* hexaindium heptasulfide (P21/m), uniaxial [010] strain of -1.6%: PET-MAD-S 1.6 (machine-learned potential) energy relative to the unstrained cell 1.419 meV/atom, uniaxial stress, positive in tension -1.244 GPa
* Co2Pt7 (P-31m): PBEsol elastic constant C13 185.0 GPa, elastic constant C33 431.4 GPa, elastic constant C44 89.81 GPa, largest spin moment on one atom 2.056 μB, Poisson's ratio (Hill average) 0.331, longitudinal speed of sound in a polycrystal 4.600 km/s
* Pt2Al (Pnma), +1.2% biaxial strain in the (010) plane: EAM (force field) (remark: doubtful: it relaxed to a cell whose proportions differ from the given one's by over 8%) energy relative to the unstrained cell 2.644 meV/atom, mean in-plane stress, positive in tension 2.267 GPa
* PdAuBi2 (P-3m1), at 2 GPa: r2SCAN+rVV10 volume 23.4 Å³ per atom
* ScMn2Al4 (I4/mmm): MACE-MPA-0 (machine-learned potential) (remark: without LO-TO splitting) top optical phonon 348 cm⁻¹
* cesium tetrafluoromanganate(II) (I4/mmm): HSE06 (remark: doubtful: it includes the strain energy of another functional's geometry) energy of formation -2.89 eV per atom
* SnMo2Se8 (P-3m1): TPSS density of states within about 0.4 eV of the Fermi level 0.538 states/eV per atom
* 4Hb-tantalum disulfide (P63/mmc), uniaxial [1-100] strain of +3%: rev-vdW-DF2 density of states within about 0.4 eV of the Fermi level 0.539 states/eV per atom, energy relative to the unstrained cell 8.777 meV/atom, uniaxial stress, positive in tension 4.845 GPa
* ZnIn4As4S (R3m): PET-OMAD-S (machine-learned potential) volume 26.7 Å³ per atom
* C13H17Br2N5O2Pt (P-1): rVV10 volume 11.0 Å³ per atom
* PtFe2CoNi (P4mm): PET-OMat-S (machine-learned potential) shear modulus (Hill average) 61.62 GPa, Young's modulus (Hill average) 166.2 GPa, elastic constant C11 245.5 GPa, elastic constant C12 132.6 GPa, elastic constant C13 169.5 GPa, elastic constant C33 212.2 GPa
* Y6Ga2O (Fm-3m): AM05 volume 23.0 Å³ per atom
* TiPtS4 (P2/m): r2SCAN+D3(BJ) (remark: doubtful) mean electron mass 0.51 electron masses
* KSmSe2 (R-3m): PBEsol energy of formation -1.60 eV per atom
* CuFeO2 (P63/mmc), spins 90° spiral: AM05+U (remark: doubtful: it relaxed to a cell whose proportions differ from the given one's by over 8%) largest spin moment on one atom 4.363 μB, energy relative to the parallel start -4.037 meV per Fe atom [observed: CuFeO2 (delafosite, R-3m): ordered moment 4.4 μB (for Fe)]
* CuAsS4 (C2/m): r2SCAN+D3(BJ) mean distance from the S site to its first shell of neighbours 2.347 Å